C9H6FNO2 (P2_1/c) was studied in HSE06, where its calculated E_g equals 4.0 eV. NiVO4 (Imma) was studied in HSE06, where its calculated E_g equals 2.0 eV. RhPd3In4 (P4/mmm) was studied in r²SCAN, where its calculated E_g equals 0.0 eV. TlCu2Br3 (Cmcm) was studied in HSE06, where its calculated E_g equals 3.2 eV. Within HSE06, LaVO2(IO3)4·H2O (P2_1) is found to have a calculated E_g of 4.3 eV. In the lab, ZnTa2O6 (Pbcn) shows a band gap of 4.36 eV. zinc tantalate (ZnTa2O6) (P321) was studied in HSE06, where its calculated E_g equals 4.8 eV. Zr6Rh16Si7 (Fm-3m) was studied in r²SCAN, where its calculated E_g equals 0.0 eV. NbCoRuSn (F-43m) was studied in HSE06, where its calculated E_g equals 0.6 eV. NdCuIn (P-62m) was studied in r²SCAN (remark: 4f levels left out), where its calculated E_g equals 0.0 eV. NaPbBiS3 (P2_1/m) was studied in HSE06, where its calculated E_g equals 1.7 eV. Within HSE06, Ba2(CN2)ICl (Cm) is found to have a calculated E_g of 5.1 eV. K2CeU2Se6 (C2/m) was studied in HSE06, where its calculated E_g equals 0.4 eV. Within r²SCAN, HfRh4Zn2Ga (P4/mmm) is found to have a calculated E_g of 0.0 eV. Within HSE06, Na4Pu3ZrS8 (R-3m) is found to have a calculated E_g of 0.1 eV. Ga5P3Te3 (Pmm2) was studied in r2SCAN+rVV10, where its calculated E_g equals 0.0 eV. Within GW (G0W0 from r2SCAN), Ag3SnP7 (P2_1/m) is found to have a calculated E_g of 1.0 eV. Within r2SCAN+rVV10, Ba6TeSe4 (Cmcm) is found to have a calculated E_g of 0.0 eV. Within HSE06, GdO(OH) (P21/m) is found to have a calculated E_g of 5.5 eV. Within HSE06, Cs2TiCl2F4 (C2/m) is found to have a calculated E_g of 4.8 eV. Within HSE06, Ag5Rh2F12 (C2/m) is found to have a calculated E_g of 1.9 eV. Sr2Ti2O5 (C2/m) was studied in r2SCAN+U, where its calculated E_g equals 0.0 eV. Within HSE06, β-rhenium(IV) chloride is found to have a calculated E_g of 2.4 eV. MnF5 (P2_1) was studied in HSE06, where its calculated E_g equals 2.2 eV. RuSbP (Pmn2_1) was studied in HSE06, where its calculated E_g equals 0.7 eV. Within r²SCAN, KBaYB6O12 (R3) is found to have a calculated E_g of 5.9 eV. Within r2SCAN+rVV10, NaNpCl4 (Imma) is found to have a calculated E_g of 1.9 eV. CeS4Cl4 (P-1) was studied in HSE06, where its calculated E_g equals 0.0 eV. Ba2Zn4InAl3 (P-4m2) was studied in r²SCAN, where its calculated E_g equals 0.0 eV. Rb4IrO4 (C2/m) was studied in HSE06, where its calculated E_g equals 2.3 eV. Nb8Ge (Fmmm) was studied in r²SCAN, where its calculated E_g equals 0.0 eV. Cs2AgScCl6 (Fm-3m) was studied in HSE06, where its calculated E_g equals 4.9 eV. Within r²SCAN, Hf4GaC3 (P6_3/mmc) is found to have a calculated E_g of 0.0 eV.